Simulation summary

V_O defect in the interface region of a-HfO2 on a-In2O3, layer: amorphous In2O3, distance from interface 1: 0.6 Å, bonded atoms: 1 Hf + 2 In by HISS (remark: one site in one model; a metastable level in HSE06; the glass itself may hold the carrier; the same calculation in HSE06 missed its lab check) → transition level above valence band of amorphous In2O3 (+1/0) 2.45 eV